Simulation summary

| compound | space group | method | result |
|---|---|---|---|
| Ca₂Pt₃CuAs₄ | P4̄m2, No. 115 | r²SCAN | density of states at the Fermi energy including spin-orbit interaction 0.26 per eV per atom |
| Eu3O(OH)4 | P-3m1 | r²SCAN+rVV10 | N(E_F) 0.20 per eV per atom |
| UCo3B2 | P6/mmm | r²SCAN | net magnetization 0.30 T; spin polarization of the density of states at the Fermi level 17 % |
| NaTlMg₂F₆ | P4/mmm, No. 123 | r²SCAN | cell volume per atom 13 Å^3/atom |